First-principles data

WC run on AuAgK2Rb2As2 (Pm) finished: computed minimum vertical band gap = 1.055 eV
PBEsol+DMFT run on gupeiite (Fe3Si), -2.4% strain applied along the [001] axis finished: largest lasting magnetic moment of any d shell in the paramagnetic regime = 2.273 Bohr magnetons, max. d-shell μ_inst = 2.559 Bohr magnetons
PET-MAD-S 1.6+D3(BJ) (machine-learned potential) run on AlGa3Se3S (P3m1) finished: incompressibility = 35 GPa
HSE06 run on Sr2As2O2S3 (C2/m) finished: computed band gap = 1.8 eV
PBEsol run on Rb3CoH6 (Fm-3m) finished: lowest optical phonon frequency at Γ (imaginary shown as negative) = 81.50 cm⁻¹, strong optical absorption onset E_onset at 10 μm⁻¹ = 3.782 eV, reflectance R at λ = 589 nm = 12.41 %, index of refraction at 589 nm = 2.088, imaginary refractive index (589 nm) = 0.002, index of refraction at 193 nm = 1.377
TASK run on post-perovskite PtCaO3, [100], [010] shear strain component = +2.25% finished: electron effective mass = 1.19 m_e
AM05 run on C6H3Cl2NO2 (P21/m), at 2 GPa finished: orientationally averaged effective hole mass (harmonic average) = 3.634 m_e
vdW-DF-cx run on SnPdAgAu (Ama2) finished: near-Fermi-level density of states (DOS, window half-width ≈ 0.2 eV) = 0.388 states/eV per atom
PBEsol run on Ga4NbSe8 (C2/m) finished: computed band gap = 0.0 eV
SevenNet-l3i5 (machine-learned potential) run on AlFeSe3 (Cmc21) (remark: doubtful: it relaxed to a cell whose proportions differ from the given one's by over 8%) finished: incompressibility = 37 GPa
PBEsol run on Fe2B (I4/mcm), under an applied pressure of 1.5 GPa finished: net magnetic moment μ = 1.1 μB per atom; vs lab value: Fe2B (CuAl2 type, I4/mcm) at ambient pressure: saturation moment per atom 1.27 μB
r²SCAN run on Ga6Ag2AuPd (P2) finished: average volume per atom = 18 A^3/atom